First-principles data

When Ba4Pd9Ag4H2 (R-3m) is calculated with r²SCAN, the atomic volume is 20.0 Å^3/atom.